| Compound | System | Functional | Remark | s-orbital spin population in the atom's PAW sphere [electrons] |
|---|---|---|---|---|
| low-density a-InGaZnO<sub>4</sub> (ρ = 4.75 g/cm³) | H atom (neighbours Ga at 1.56 Å (which has 3 O); nearest O at 2.77 and 2.97 Å) at an O vacancy holding one H (charge 0; as H on metal; the missing O was bonded to 1 Ga and 2 Zn; nearest metals Ga at 1.7 Å, Zn at 2.8 Å, Zn at 2.8 Å, In at 3.0 Å and In at 3.6 Å) | HSE06 on r²SCAN geometries | a learned potential made the glass; this form is never the stable one in HSE06 | 0.003 |